Ba6Mg23 in Fm-3m by r²SCAN => bulk modulus K 26 GPa
G-phase Sc6Ni16Ge7 by r²SCAN => shear modulus μ 76 GPa, Young's modulus of elasticity 198 GPa
Tm2Ir2Cu in Immm by r²SCAN => E_form -0.82 eV atom⁻¹
PrNi2Bi2 in P4/nmm by r2SCAN+rVV10 => E_form -0.39 eV atom⁻¹
SrPdCd4 (001) surface in Pmma by r²SCAN => surface energy per unit area 0.74 J/m²
Ca2Pd2Pt2P3 in I-4m2 by r²SCAN => total magnetic moment per atom 0.00 μ_B/atom
zinc-blende cobaltous oxide (110) surface in F-43m by the study of adsorption in HSE06+D4 (starting from r2SCAN's structures) => hydrogen adsorption energy E_ads at the HSE06-D4 level 0.22 eV
Y8C3O in R-3m by rev-vdW-DF2 => total magnetic moment per atom 0.00 μ_B/atom
Er4S3 (01-18) surface in R-3m by r²SCAN (remark: on (01−18), next to Er) => r2SCAN activation energy for dissociation of adsorbed H2 0.06 eV, r2SCAN dissociative adsorption energy of H2 (adjacent fragments) -1.76 eV, r²SCAN transition state energy for dissociative chemisorption of H2 -0.10 eV
Mn5GeSi2 in Amm2 by r²SCAN => cell volume per atom 13.1 A^3/atom
La17Sc6SbO36 in P1 by GGA-PBEsol => mass per unit volume 5.73 g/cm3, decomposition energy (negative if stable) 58 meV per atom
LaLuO3 in Pnma by an estimate of Ce³⁺'s light (r2SCAN+U ΔSCF and a learned potential's force constants, scaled to measurement) => predicted energy of the 5d–4f luminescence of Ce³⁺ 3.53 eV